Calculated properties

Within Meep, on r2SCAN with the gap of HSE06, CoRuF6 (space group R-3) is found to have an extinction ratio of the wire-grid polariser at a wavelength of 193 nm of 16.5 dB and a wire-grid polarizer transmittance at 193 nm of 35 %.

Sc3SbTe3 (space group I4_132) was studied in Meep, on r2SCAN+rVV10, where its extinction ratio of the wire-grid polariser at a wavelength of 193 nm equals 20.1 dB and its wire-grid polarizer transmittance at 193 nm equals 27 %.

Within Meep, on r2SCAN, In4IrSr (space group Pmma) is found to have an extinction ratio of the wire-grid polariser at a wavelength of 193 nm of 10.0 dB and a wire-grid polarizer transmittance at 193 nm of 26 %.

Within Meep, on r2SCAN with the gap of HSE06, CaSc2O4 (space group Cmce) is found to have an extinction ratio of the wire-grid polariser at a wavelength of 193 nm of 4.0 dB and a wire-grid polarizer transmittance at 193 nm of 70 %.

AuSn3Se2 (space group P-3m1) was studied in Meep, on r2SCAN+rVV10, where its extinction ratio of the wire-grid polariser at a wavelength of 193 nm equals 10.4 dB and its wire-grid polarizer transmittance at 193 nm equals 24 %.

AlCa2Ge3 (space group Pnma) was studied in Meep, on r2SCAN, where its extinction ratio of the wire-grid polariser at a wavelength of 193 nm equals 13.8 dB and its wire-grid polarizer transmittance at 193 nm equals 28 %.

Within Meep, on r2SCAN+D4, rhombohedral Sb (space group R-3m) is found to have an extinction ratio of the wire-grid polariser at a wavelength of 193 nm of 7.2 dB and a wire-grid polarizer transmittance at 193 nm of 25 %.

BaLa2Cu2O6 (space group I4/mmm) was studied in Meep, on r2SCAN+U with the gap of HSE06, where its extinction ratio of the wire-grid polariser at a wavelength of 193 nm equals 12.2 dB and its wire-grid polarizer transmittance at 193 nm equals 48 %.

calcite-type VBO3 (space group R-3c) was studied in Meep, on r2SCAN+U with the gap of HSE06, where its extinction ratio of the wire-grid polariser at a wavelength of 193 nm equals 12.6 dB and its wire-grid polarizer transmittance at 193 nm equals 49 %.

Within Meep, on r2SCAN with the gap of HSE06, two-layer pseudowollastonite (CaSiO3) (space group C2/c) is found to have an extinction ratio of the wire-grid polariser at a wavelength of 193 nm of 0.0 dB and a wire-grid polarizer transmittance at 193 nm of 96 %.

Within Meep, on r2SCAN+rVV10, Zr2LiSb3 (space group P-4m2) is found to have an extinction ratio of the wire-grid polariser at a wavelength of 193 nm of 18.0 dB and a wire-grid polarizer transmittance at 193 nm of 31 %.

Within Meep, on r2SCAN, PbSc3C (space group Pm-3m) is found to have an extinction ratio of the wire-grid polariser at a wavelength of 193 nm of 16.9 dB and a wire-grid polarizer transmittance at 193 nm of 28 %.

Within Meep, on r2SCAN with the gap of HSE06, TaNiO4 (space group I4_1md) is found to have an extinction ratio of the wire-grid polariser at a wavelength of 193 nm of 34.6 dB and a wire-grid polarizer transmittance at 193 nm of 26 %.

Within Meep, on r2SCAN+rVV10, BiBa3O (space group Pm-3m) is found to have an extinction ratio of the wire-grid polariser at a wavelength of 193 nm of 7.5 dB and a wire-grid polarizer transmittance at 193 nm of 20 %.

InLa2 (space group P6_3/mmc) (gap: HSE06, wavelength: 193, period: 100, width: 30, height: 150) was studied in Meep, on PBEsol, where its extinction ratio of the wire-grid polariser at a wavelength of 193 nm equals 10.4 dB and its wire-grid polarizer transmittance at 193 nm equals 26 %.

gray arsenic was studied in Meep, on r2SCAN+D4, where its extinction ratio of the wire-grid polariser at a wavelength of 193 nm equals 14.3 dB and its wire-grid polarizer transmittance at 193 nm equals 34 %.